Task: estimate the DFT-HSE06 result for cubic HfNbCr4 (space group F-43m).
Answer: computed energy band gap 0.0 eV